## MnCo2Sn [Fm-3m], Pt substituting for Sn, 1 in 8
DFT-r2SCAN results
density of states within about 0.4 eV of the Fermi level: 0.488 states/eV per atom
spin polarisation near the Fermi level: -3.90 %
net spin moment of the cell: 46.17 μB
largest spin moment on one atom: 3.517 μB

## orthorhombic MnAl6, point defect Au_Al (site 1 of 3), 1 out of 24
PET-OMAD-S (machine-learned potential) results
substitution energy: -0.5 eV